Task: estimate the transition-state theory on PBE0-D3(BJ) result for the gas-phase reaction SnMe3(OtBu) → SnMe3(OH) + Me2C=CH2 (remark: not checked against measurements).
Answer: log10 of the high-pressure rate constant in s⁻¹ (200 °C) -13.0, log10 of the high-pressure rate constant in s⁻¹ (300 °C) -8.3 and log10 of the high-pressure rate constant in s⁻¹ (400 °C) -5.0

Task: estimate the transition-state theory on ωB97M-V result for the gas-phase reaction Ti(NMe2)3(OtBu) → Ti(NMe2)3(OH) + Me2C=CH2 (remark: not checked against measurements).
Answer: log10 of the high-pressure rate constant in s⁻¹ (200 °C) -13.9, log10 of the high-pressure rate constant in s⁻¹ (300 °C) -9.1 and log10 of the high-pressure rate constant in s⁻¹ (400 °C) -5.7

Task: estimate the transition-state theory on CCSD(T)//PBE0-D3(BJ) result for the gas-phase reaction SbH2(nPr) → SbH + C3H8 (remark: not checked against measurements; the products need a change of spin).
Answer: log10 of the high-pressure rate constant in s⁻¹ (200 °C) -6.4, log10 of the high-pressure rate constant in s⁻¹ (300 °C) -2.9 and log10 of the high-pressure rate constant in s⁻¹ (400 °C) -0.4

Task: estimate the transition-state theory on ωB97M-V//PBE0-D3(BJ) result for the gas-phase reaction Ta(NtBu)(NEtMe)3 → Ta(NtBu)(NHMe)(NEtMe)2 + C2H4 (remark: not checked against measurements).
Answer: log10 of the high-pressure rate constant in s⁻¹ (200 °C) -17.7, log10 of the high-pressure rate constant in s⁻¹ (300 °C) -12.3 and log10 of the high-pressure rate constant in s⁻¹ (400 °C) -8.4

Q: What does transition-state theory on ωB97M-V//PBE0-D3(BJ) give for the gas-phase reaction ZnH(NEtMe) → ZnH(NHMe) + C2H4 (remark: not checked against measurements)?
A: The log10 of the high-pressure rate constant in s⁻¹ (200 °C) is -16.8, the log10 of the high-pressure rate constant in s⁻¹ (300 °C) is -11.5 and the log10 of the high-pressure rate constant in s⁻¹ (400 °C) is -7.8.

Task: estimate the transition-state theory on PBE0-D3(BJ) result for the gas-phase reaction Hf(OtBu)4 → Hf(OH)(OtBu)3 + Me2C=CH2 (remark: not checked against measurements).
Answer: log10 of the high-pressure rate constant in s⁻¹ (200 °C) -15.2, log10 of the high-pressure rate constant in s⁻¹ (300 °C) -10.4 and log10 of the high-pressure rate constant in s⁻¹ (400 °C) -6.9

Q: What does transition-state theory on CCSD(T)//ωB97M-V give for the gas-phase reaction AsH2(NEtMe) → AsH3 + MeN=CHMe (remark: not checked against measurements)?
A: The log10 of the high-pressure rate constant in s⁻¹ (200 °C) is -14.6, the log10 of the high-pressure rate constant in s⁻¹ (300 °C) is -9.7 and the log10 of the high-pressure rate constant in s⁻¹ (400 °C) is -6.3.

Task: estimate the transition-state theory on PBE0-D3(BJ) result for the gas-phase reaction GeMe3(tBu) → GeHMe3 + Me2C=CH2 (remark: not checked against measurements).
Answer: log10 of the high-pressure rate constant in s⁻¹ (200 °C) -28.9, log10 of the high-pressure rate constant in s⁻¹ (300 °C) -21.4 and log10 of the high-pressure rate constant in s⁻¹ (400 °C) -16.2

Task: estimate the transition-state theory on CCSD(T)//PBE0-D3(BJ) result for the gas-phase reaction AlMe2(nBu) → AlHMe2 + C4H8 (C4H8: 1-butene) (remark: not checked against measurements).
Answer: log10 of the high-pressure rate constant in s⁻¹ (200 °C) -0.7, log10 of the high-pressure rate constant in s⁻¹ (300 °C) 1.7 and log10 of the high-pressure rate constant in s⁻¹ (400 °C) 3.5

Q: What does transition-state theory on CCSD(T)//PBE0-D3(BJ) give for the gas-phase reaction TaF4(NHMe) → TaHF4 + HN=CH2 (remark: not checked against measurements; the saddle lies below the separated products)?
A: The log10 of the high-pressure rate constant in s⁻¹ (200 °C) is -9.3, the log10 of the high-pressure rate constant in s⁻¹ (300 °C) is -5.4 and the log10 of the high-pressure rate constant in s⁻¹ (400 °C) is -2.6.

Task: estimate the transition-state theory on PBE0-D3(BJ) result for the gas-phase reaction Sn(nBu)Cl3 → SnHCl3 + C4H8 (C4H8: 1-butene) (remark: not checked against measurements).
Answer: log10 of the high-pressure rate constant in s⁻¹ (200 °C) -18.1, log10 of the high-pressure rate constant in s⁻¹ (300 °C) -12.6 and log10 of the high-pressure rate constant in s⁻¹ (400 °C) -8.7

Q: What does transition-state theory on PBE0-D3(BJ) give for the gas-phase reaction TaF4(NEt2) → TaF4(NHEt) + C2H4 (remark: not checked against measurements)?
A: The log10 of the high-pressure rate constant in s⁻¹ (200 °C) is -17.8, the log10 of the high-pressure rate constant in s⁻¹ (300 °C) is -12.2 and the log10 of the high-pressure rate constant in s⁻¹ (400 °C) is -8.3.

Task: estimate the transition-state theory on ωB97M(2)//PBE0-D3(BJ) result for the gas-phase reaction AlCl2(OiPr) → AlHCl2 + Me2CO (remark: not checked against measurements; the saddle lies below the separated products).
Answer: log10 of the high-pressure rate constant in s⁻¹ (200 °C) -0.6, log10 of the high-pressure rate constant in s⁻¹ (300 °C) 1.9 and log10 of the high-pressure rate constant in s⁻¹ (400 °C) 3.6

Task: estimate the transition-state theory on PBE0-D3(BJ) result for the gas-phase reaction TaCl4(NHiPr) → TaHCl4 + HN=CMe2 (remark: not checked against measurements; the saddle lies below the separated products).
Answer: log10 of the high-pressure rate constant in s⁻¹ (200 °C) -4.5, log10 of the high-pressure rate constant in s⁻¹ (300 °C) -1.4 and log10 of the high-pressure rate constant in s⁻¹ (400 °C) 0.8

Task: estimate the transition-state theory on ωB97M(2)//PBE0-D3(BJ) result for the gas-phase reaction SnEtCl3 → SnHCl3 + C2H4 (remark: not checked against measurements).
Answer: log10 of the high-pressure rate constant in s⁻¹ (200 °C) -22.9, log10 of the high-pressure rate constant in s⁻¹ (300 °C) -16.6 and log10 of the high-pressure rate constant in s⁻¹ (400 °C) -12.2

Task: estimate the transition-state theory on r2SCAN-D4//PBE0-D3(BJ) result for the gas-phase reaction Ti(iBu)Cl3 → TiHCl3 + Me2C=CH2 (remark: not checked against measurements; the saddle lies below the separated products).
Answer: log10 of the high-pressure rate constant in s⁻¹ (200 °C) 0.3, log10 of the high-pressure rate constant in s⁻¹ (300 °C) 2.5 and log10 of the high-pressure rate constant in s⁻¹ (400 °C) 4.1

Q: What does transition-state theory on r2SCAN-D4//PBE0-D3(BJ) give for the gas-phase reaction AsH2(NMe2) → AsH + HNMe2 (remark: not checked against measurements; the products need a change of spin)?
A: The log10 of the high-pressure rate constant in s⁻¹ (200 °C) is -4.9, the log10 of the high-pressure rate constant in s⁻¹ (300 °C) is -1.8 and the log10 of the high-pressure rate constant in s⁻¹ (400 °C) is 0.5.

Q: What does transition-state theory on r2SCAN-D4//PBE0-D3(BJ) give for the gas-phase reaction Y(iBu)3 → YH(iBu)2 + Me2C=CH2 (remark: not checked against measurements; the saddle lies below the separated products)?
A: The log10 of the high-pressure rate constant in s⁻¹ (200 °C) is 7.2, the log10 of the high-pressure rate constant in s⁻¹ (300 °C) is 8.3 and the log10 of the high-pressure rate constant in s⁻¹ (400 °C) is 9.1.

Task: estimate the transition-state theory on ωB97M-V result for the gas-phase reaction W(OtBu)6 → W(OH)(OtBu)5 + Me2C=CH2 (remark: not checked against measurements).
Answer: log10 of the high-pressure rate constant in s⁻¹ (200 °C) -8.3, log10 of the high-pressure rate constant in s⁻¹ (300 °C) -4.5 and log10 of the high-pressure rate constant in s⁻¹ (400 °C) -1.9

Q: What does transition-state theory on CCSD(T)//PBE0-D3(BJ) give for the gas-phase reaction Zn(iBu)Cl → ZnHCl + Me2C=CH2 (remark: not checked against measurements)?
A: The log10 of the high-pressure rate constant in s⁻¹ (200 °C) is -8.9, the log10 of the high-pressure rate constant in s⁻¹ (300 °C) is -5.0 and the log10 of the high-pressure rate constant in s⁻¹ (400 °C) is -2.3.

Task: estimate the transition-state theory on CCSD(T)//PBE0-D3(BJ) result for the gas-phase reaction SeH(NHtBu) → SeH(NH2) + Me2C=CH2 (remark: not checked against measurements).
Answer: log10 of the high-pressure rate constant in s⁻¹ (200 °C) -15.4, log10 of the high-pressure rate constant in s⁻¹ (300 °C) -10.3 and log10 of the high-pressure rate constant in s⁻¹ (400 °C) -6.7

Task: estimate the transition-state theory on r2SCAN-D4//PBE0-D3(BJ) result for the gas-phase reaction Zr(NEt2)4 → Zr(NHEt)(NEt2)3 + C2H4 (remark: not checked against measurements).
Answer: log10 of the high-pressure rate constant in s⁻¹ (200 °C) -15.2, log10 of the high-pressure rate constant in s⁻¹ (300 °C) -10.3 and log10 of the high-pressure rate constant in s⁻¹ (400 °C) -6.8

Task: estimate the transition-state theory on r2SCAN-D4//PBE0-D3(BJ) result for the gas-phase reaction SiH3(NsBu2) → SiH2 + HNsBu2 (remark: not checked against measurements; the saddle lies below the separated products).
Answer: log10 of the high-pressure rate constant in s⁻¹ (200 °C) -15.2, log10 of the high-pressure rate constant in s⁻¹ (300 °C) -10.3 and log10 of the high-pressure rate constant in s⁻¹ (400 °C) -6.8

Task: estimate the transition-state theory on ωB97M(2)//PBE0-D3(BJ) result for the gas-phase reaction TeHF → Te + HF (remark: not checked against measurements; the products need a change of spin).
Answer: log10 of the high-pressure rate constant in s⁻¹ (200 °C) -7.9, log10 of the high-pressure rate constant in s⁻¹ (300 °C) -4.2 and log10 of the high-pressure rate constant in s⁻¹ (400 °C) -1.6

Q: What does transition-state theory on PBE0-D3(BJ) give for the gas-phase reaction W(OiPr)6 → W(OH)(OiPr)5 + propene (remark: not checked against measurements)?
A: The log10 of the high-pressure rate constant in s⁻¹ (200 °C) is -11.7, the log10 of the high-pressure rate constant in s⁻¹ (300 °C) is -7.1 and the log10 of the high-pressure rate constant in s⁻¹ (400 °C) is -3.9.

Q: What does transition-state theory on CCSD(T)//PBE0-D3(BJ) give for the gas-phase reaction InH2(NEtMe) → InH3 + MeN=CHMe (remark: not checked against measurements)?
A: The log10 of the high-pressure rate constant in s⁻¹ (200 °C) is -1.5, the log10 of the high-pressure rate constant in s⁻¹ (300 °C) is 1.2 and the log10 of the high-pressure rate constant in s⁻¹ (400 °C) is 3.0.

Task: estimate the transition-state theory on r2SCAN-D4//PBE0-D3(BJ) result for the gas-phase reaction SiH3(NSi2H6) → SiH2 + disilazane (NSi2H6: disilylamido) (remark: not checked against measurements; the saddle lies below the separated products).
Answer: log10 of the high-pressure rate constant in s⁻¹ (200 °C) -17.5, log10 of the high-pressure rate constant in s⁻¹ (300 °C) -12.0 and log10 of the high-pressure rate constant in s⁻¹ (400 °C) -8.1

Q: What does transition-state theory on CCSD(T)//PBE0-D3(BJ) give for the gas-phase reaction Sc(NHMe)3 → ScH(NHMe)2 + HN=CH2 (remark: not checked against measurements; the saddle lies below the separated products)?
A: The log10 of the high-pressure rate constant in s⁻¹ (200 °C) is -5.1, the log10 of the high-pressure rate constant in s⁻¹ (300 °C) is -1.0 and the log10 of the high-pressure rate constant in s⁻¹ (400 °C) is 1.9.

Task: estimate the transition-state theory on r2SCAN-D4//PBE0-D3(BJ) result for the gas-phase reaction W(NEtMe)6 → W(NHMe)(NEtMe)5 + C2H4 (remark: not checked against measurements).
Answer: log10 of the high-pressure rate constant in s⁻¹ (200 °C) -16.7, log10 of the high-pressure rate constant in s⁻¹ (300 °C) -11.5 and log10 of the high-pressure rate constant in s⁻¹ (400 °C) -7.8

Q: What does transition-state theory on CCSD(T)//PBE0-D3(BJ) give for the gas-phase reaction WHCl3 → WCl2 + HCl (remark: not checked against measurements; the products need a change of spin)?
A: The log10 of the high-pressure rate constant in s⁻¹ (200 °C) is -18.9, the log10 of the high-pressure rate constant in s⁻¹ (300 °C) is -13.1 and the log10 of the high-pressure rate constant in s⁻¹ (400 °C) is -9.0.

Task: estimate the transition-state theory on r2SCAN-D4//PBE0-D3(BJ) result for the gas-phase reaction Ti(NHEt)(NMe2)3 → TiH(NMe2)3 + HN=CHMe (remark: not checked against measurements; the saddle lies below the separated products).
Answer: log10 of the high-pressure rate constant in s⁻¹ (200 °C) -7.8, log10 of the high-pressure rate constant in s⁻¹ (300 °C) -4.2 and log10 of the high-pressure rate constant in s⁻¹ (400 °C) -1.6

Task: estimate the transition-state theory on PBE0-D3(BJ) result for the gas-phase reaction AlH2Ph → AlH + C6H6 (remark: not checked against measurements).
Answer: log10 of the high-pressure rate constant in s⁻¹ (200 °C) -17.3, log10 of the high-pressure rate constant in s⁻¹ (300 °C) -11.9 and log10 of the high-pressure rate constant in s⁻¹ (400 °C) -8.1